Calculated properties

Ta₂LiNSe₂ in R3̄m, No. 166 by r²SCAN => bulk modulus B0 125 GPa
Mg₈Gd in P3̄m1, No. 164 by GGA-PBE => bulk modulus B0 35 GPa
Sc₂AsSe in P4/mmm, No. 123 by r²SCAN => bulk modulus B0 91 GPa
Be₁₈Fe₂MoV₂ in Fd3̄m, No. 227 by r²SCAN => bulk modulus B0 144 GPa
double perovskite InNaCs₂F₆ by r²SCAN => bulk modulus B0 41 GPa
AuCuPd in I4mm, No. 107 by r²SCAN => bulk modulus B0 168 GPa
Os₃RuNd₂B₄ in C2, No. 5 by GGA-PBE => bulk modulus B0 190 GPa
CdSi₄P₄Cl₂ in P3̄m1, No. 164 by r²SCAN+rVV10 => bulk modulus B0 37 GPa